Within PET-OMAD-S (machine-learned potential), InGaNSb in Pm is found to have an average volume per atom of 21.8 Å3/atom.
Hf₂ZrTiO₈ in Pmm2 (pressure: 4.5 GPa) was studied in GGA-PBE, where its calculated smallest valence-to-conduction band gap at the same k-point equals 2.912 eV.
A 2D sheet of Sb₂SeTe₂ was studied in GGA-PBE, where its calculated E_gap equals 0.86 eV.
Within LDA, cubic perovskite CsSnBr₃ (-1% biaxial strain parallel to (110)) is found to have an E(ε) − E(0) of 0.948 meV per atom and a mean in-plane normal stress in the tension-positive convention of -0.413 GPa.